SnGeO4 [Cmmm], neutral Ge vacancy, 24-atom cell by LDA => total spin magnetic moment of the cell 3.967 μ_B, maximum atom-resolved spin moment 0.461 μ_B
Ge3N8Si3 [P-6, hexagonal], C_N defect (next to 3 Ge), substitution level 1/16 by PBE => total spin magnetic moment of the cell 0.999 μ_B, maximum atom-resolved spin moment 0.374 μ_B
antifluorite K2Te, I_Te defect, substitution level 1/8 by r²SCAN (remark: doubtful: the moment doesn't fit the electron count, so bands are partly filled on this k-mesh) => total spin magnetic moment of the cell 0.749 μ_B, maximum atom-resolved spin moment 0.007 μ_B
Mg3S2Se4Zn3 [P-4m2, tetragonal], Fe_Zn defect (next to 2 S and 2 Se), 8.33% Fe doping by LDA => total spin magnetic moment of the cell 4 μ_B, maximum atom-resolved spin moment 3.093 μ_B
CdF8Mg3 [Pmmm, orthorhombic], H_i⁰ defect, 36 atoms/cell by HSE03 (remark: doubtful) => total spin magnetic moment of the cell 0.500 μ_B, maximum atom-resolved spin moment 0.121 μ_B
As3Ga2In [P3m1, trigonal], Ga_As⁰ defect (site 3 of 6), 36 atoms/cell by r²SCAN (remark: doubtful: the moment doesn't fit the electron count, so bands are partly filled on this k-mesh) => total spin magnetic moment of the cell 1.556 μ_B, maximum atom-resolved spin moment 0.199 μ_B
Ti3ZrO8 [Pmm2], neutral O vacancy (site 5 of 6), 48-atom cell by PBEsol => total spin magnetic moment of the cell 2 μ_B, maximum atom-resolved spin moment 0.359 μ_B
2H-Se2W, Sb_W defect, substitution level 1/8 by HSE06 (remark: doubtful) => total spin magnetic moment of the cell 1 μ_B
Se5Te3W4 [P3m1, trigonal], I_Se defect (site 3 of 5), 20% I doping by PBEsol (remark: doubtful) => total spin magnetic moment of the cell 0.095 μ_B, maximum atom-resolved spin moment 0.078 μ_B
Y2TaNbO8 [C2], Hf substituting for Y (site 2 of 2), 1 in 4 by rSCAN => total spin magnetic moment of the cell 1 μ_B, maximum atom-resolved spin moment 0.727 μ_B
Ge2O6Sn [C2/c, monoclinic], Ga_Sn defect, substitution level 1/4 by PBEsol => total spin magnetic moment of the cell 1 μ_B, maximum atom-resolved spin moment 0.174 μ_B
NaCl-type CdS, Ag_Cd defect, substitution level 1/16 by PW91 (remark: doubtful) => total spin magnetic moment of the cell 0.404 μ_B, maximum atom-resolved spin moment 0.059 μ_B
CaLi3MnN3 [R-3, rhombohedral], Sb_Ca defect, substitution level 1/4 by PBEsol => total spin magnetic moment of the cell 1 μ_B, maximum atom-resolved spin moment 2.201 μ_B
kalsilite (KAlSiO4) [P63], Fe substituting for Si, 1 in 6 by PBEsol => total spin magnetic moment of the cell 3.999 μ_B, maximum atom-resolved spin moment 3.059 μ_B
Br2Cd, V_Br⁰ defect in a sheet, 36 atoms/cell by PBE => total spin magnetic moment of the cell 1 μ_B, maximum atom-resolved spin moment 0.052 μ_B
C2SiZr [P3m1, trigonal], V_C⁰ defect (site 3 of 6), 36 atoms/cell by PBE (remark: doubtful: the moment doesn't fit the electron count, so bands are partly filled on this k-mesh) => total spin magnetic moment of the cell 0.875 μ_B, maximum atom-resolved spin moment 0.046 μ_B
zinc-blende CSi, C_i⁰ defect, 54 atoms/cell by PBE+D3 (remark: doubtful) => total spin magnetic moment of the cell 0.000 μ_B
Ag2Nb4O11 [R3c, rhombohedral], N_O defect (site 5 of 5), substitution level 1/22 by r2SCAN+rVV10 => total spin magnetic moment of the cell 1 μ_B, maximum atom-resolved spin moment 0.326 μ_B
O2Ti [P6222, hexagonal], Al_Ti defect, substitution level 1/9 by r²SCAN => total spin magnetic moment of the cell 1 μ_B, maximum atom-resolved spin moment 0.167 μ_B
Hf3SSe5 [P3m1], Br substituting for Se (site 1 of 5), 1 in 20 by AM05 (remark: doubtful) => total spin magnetic moment of the cell 0.002 μ_B, maximum atom-resolved spin moment 0.000 μ_B
Cl3HRb4 [P4/mmm, tetragonal], Se_Cl defect (site 1 of 2), substitution level 1/12 by PBEsol => total spin magnetic moment of the cell 1 μ_B
HLi4N [C2/c, monoclinic], C_N defect, substitution level 1/4 by r²SCAN => total spin magnetic moment of the cell 1 μ_B, maximum atom-resolved spin moment 0.467 μ_B
MgCd2O3 [P-3m1], neutral Cd vacancy, 24-atom cell by PBE => total spin magnetic moment of the cell 2 μ_B, maximum atom-resolved spin moment 0.243 μ_B
beta-Si3N4 [P63/m], C substituting for N (site 1 of 2), 1 in 16 by PBEsol => total spin magnetic moment of the cell 0.999 μ_B, maximum atom-resolved spin moment 0.349 μ_B